Calculated properties

Task: estimate the r²SCAN result for Mn on Nb's site at the top of the slip by 1/2[1-11] on (110) in Nb (space group Im-3m) (remark: not checked against measurements).
Answer: segregation energy at the site closest to the fault plane (negative = bound) 0.041 eV, E_seg at the most stable site near the fault, negative for binding 0.025 eV and change in fault energy per 1% of sites, estimated for a dilute random solid solution 5.2 mJ/m²

Task: estimate the HSE06 on r2SCAN geometries result for Ca substituting for Al at an intrinsic stacking fault (ISF) on (111) in cubic AlAs (space group F-43m, no. 216) (charge state -1) (remark: not checked against measurements).
Answer: dopant segregation energy at the site closest to the fault plane, taken from the side of the polar fault with the lower dopant energy, negative values meaning segregation is favored -0.122 eV